Mn3Co2IrGe6 (Cmmm)
functional: optB88-vdW
theoretical VBM–CBM gap: 0.00 eV